Computed values

## YVFe₄ in F-43m
r²SCAN results
partial DOS of Y 4d states at E_F per eV and Y atom: 0.40
partial DOS of V 3d states at E_F per eV and V atom: 0.92
partial DOS of Fe 3d states at E_F per eV and Fe atom: 0.58

## LiNH₂SO₃ in Pca2₁
r²SCAN shifted to the HSE06 gap results
static refractive index n(0): 1.54
high-frequency dielectric constant ε_∞: 2.36
index of refraction at 589 nm: 1.55
long-wavelength birefringence: 0.004
birefringence at 589 nm: 0.005
Abbe no.: 80
expt.: LiNH2SO3 (phase not stated): refractive index 1.507 (at 589 nm, middle principal value), size of the birefringence 0.007 (at 589 nm)

## Sr2Ca in I4/mmm
r²SCAN results
magnetization M: 0.18 Bohr magnetons per atom

## DyNi₄As₂ in P4₂/mnm
r²SCAN results
shear modulus G: 69.9 GPa
modulus of elasticity in tension: 183 GPa
Poisson's ratio σ: 0.31
D_calc: 9.40 g/cm^3
bulk modulus (K): 162 GPa
universal elastic anisotropy index: 0.20

## C₁₂H₁₆Br₂MnN₈ in C2/c
r²SCAN+rVV10 results
magnetization M: 0.13 Bohr magnetons per atom

## LaTeO₄Cl in C2/m
r²SCAN shifted to the HSE06 gap results
static refractive index n(0): 1.81
high-frequency dielectric constant ε_∞: 3.27
index of refraction at 589 nm: 1.85
long-wavelength birefringence: 0.114
birefringence at 589 nm: 0.130
Abbe no.: 28

## CaRhTeO₆ in P312
r²SCAN results
VBM offset between the two spin channels: 0.25 eV
onset of opposite-spin states above the bottom of the conduction band: 2.12 eV

## La₂RuCuN in P4/mmm
r²SCAN results
hyperbolic bandwidth: 0.00 eV
mean imaginary part of the interband dielectric function from 800 to 2500 nm: 27

## La₇Ni₅In₆Ge₃ in P-6
r²SCAN results
partial DOS of Ge 4p states at E_F per eV and Ge atom: 0.25

## K₄Pd(PO₄)₂ in C2/m
r²SCAN results
electron effective mass along an axis tilted 23 degrees from [101]: 6.8 m0
electron effective mass along the b axis: 26 m0

## Sc₂CoPd in P4/mmm
r²SCAN results
NN Sc–Co separation: 2.74 Å
NN Sc–Pd separation: 2.84 Å

## Sr₆Fe(CN₂)₂N₃ in P2₁2₁2
r²SCAN results
max. atomic-sphere spin moment m_s: 2.45 μB
E(best non-AM order) − E(best AM order): -48 meV per magnetic atom